r2SCAN+rVV10 predicts that Co2Sr3Te2O12 (P1) has a calculated band-gap energy of 0.89 eV.

PBE predicts that NaMgBi (Pnma) has a calculated band-gap energy of 0.00 eV.

HSE06 predicts that TaTe2Cl6 (C2/m) has a calculated band-gap energy of 1.42 eV.

HSE06 predicts that RuP4 (P-1) has a calculated band-gap energy of 1.63 eV. Measurements on RuP4 (r, CdP4 type, P21/c) find a band gap of 0.38 eV (powder, 300 to 500 K, thermal gap, twice the resistivity activation energy, resistivity vs temperature).

HSE06 gives Rb2In3 (I4/mmm) a calculated band-gap energy of 0.45 eV.

r2SCAN predicts that AlTiGe (I41/amd) has a calculated band-gap energy of 0.00 eV.

HSE06 gives WSeBr (F-43m) a calculated band-gap energy of 1.82 eV.

HSE06 gives Ba2AlTaO6 (Fm-3m) a calculated band-gap energy of 5.18 eV.

r2SCAN+rVV10 gives Li2RuTe2 (P-3m1) a calculated band-gap energy of 0.70 eV.

HSE06 gives KNaB2S4 (C2) a calculated band-gap energy of 3.64 eV.

HSE06 predicts that double perovskite TaGaCa2O6 has a calculated band-gap energy of 6.08 eV.

DD-r2SCANH with spin-orbit coupling predicts that tetragonal LaOF has a calculated band-gap energy of 7.77 eV.